{"compound": "CrSi31O64", "space_group": "C2, monoclinic", "method": "DFT-r2SCAN", "remark": "the magnetic order is undecided", "net magnetization [μ_B/atom]": 0.02}
{"compound": "α-GaGeTe", "method": "DFT-r2SCAN", "net magnetization [μ_B/atom]": 0.00}
{"compound": "Sc4SeS2", "space_group": "Cmcm, orthorhombic", "system": "(012) surface", "method": "r²SCAN+rVV10", "surface energy σ [J/m²]": 1.08}
{"compound": "Cu19Sn16 intermetallic", "space_group": "P1, triclinic", "system": "(1-11) surface", "method": "DFT-r2SCAN", "surface energy σ [J/m²]": 0.86}
{"compound": "NaBi5Nb4O18 (sodium bismuth niobium oxide)", "space_group": "Cm, monoclinic", "method": "r²SCAN+rVV10", "modulus of elasticity in shear [GPa]": 56, "elastic modulus (E) [GPa]": 135}
{"compound": "AgMg2InTe4 (silver magnesium indium telluride)", "space_group": "I-42m, tetragonal", "system": "(102) surface", "method": "DFT-r2SCAN", "surface energy σ [J/m²]": 0.35}
{"compound": "CdGaSbTe", "space_group": "R3m, rhombohedral", "method": "DFT-r2SCAN", "volumetric mass density [g/cm^3]": 5.62, "formation energy ΔE_cp relative to the most competing phases [meV/atom]": 43, "cohesion energy [eV atom⁻¹]": 2.53}
{"compound": "Pb3As2 (lead arsenide)", "space_group": "R-3m, rhombohedral", "system": "neutral Pb vacancy", "method": "r²SCAN+rVV10", "vacancy-induced change in total magnetic moment [μ_B]": 0.00}